Simulation summary

DFT-r2SCAN run on Sr2BO3Br [P-3m1] finished: valence-band separation E_v1 − E_v2 = 0.21 eV
r2SCAN+rVV10 run on C6H6Li2O6 [C2/m] finished: valence-band separation E_v1 − E_v2 = 0.09 eV
DFT-r2SCAN run on In2Ir4SrGe4 [I-42m] finished: valence-band separation E_v1 − E_v2 = 0.42 eV
DFT-r2SCAN run on Cd2Na3SbO6 [C2/m] finished: valence-band separation E_v1 − E_v2 = 0.01 eV
r2SCAN+rVV10 run on C15H11N3O3 [Cc] finished: valence-band separation E_v1 − E_v2 = 0.00 eV
r2SCAN+rVV10 run on TiBaNa2Se4 [I-42m] finished: valence-band separation E_v1 − E_v2 = 0.25 eV
r2SCAN+rVV10 run on C14H20O2S [P1] finished: valence-band separation E_v1 − E_v2 = 0.08 eV
r2SCAN+rVV10 run on TaNa3Se2S2 [Fmm2] finished: valence-band separation E_v1 − E_v2 = 0.15 eV
r2SCAN+rVV10 run on C14H18Cl2N6O6Pd [P-1] finished: valence-band separation E_v1 − E_v2 = 0.08 eV
DFT-r2SCAN run on TaSrBaN3 [C2/c] finished: valence-band separation E_v1 − E_v2 = 0.31 eV
DFT-r2SCAN run on PtGa8O8 [Fm-3m] finished: valence-band separation E_v1 − E_v2 = 0.00 eV
DFT-r2SCAN run on NaLiGe2F6 [C2/c] finished: valence-band separation E_v1 − E_v2 = 0.00 eV